DD-RSH-CAM predicts that Dy-site Pb in C-type Dy2O3 (on the 8a site with 6 O neighbours at a mean 2.28 Å) has a nearest-neighbour Pb–O distance, charge state -3 of 2.44 angstrom and a Pb displacement from the ideal lattice site, charge state -3 of 0.60 angstrom.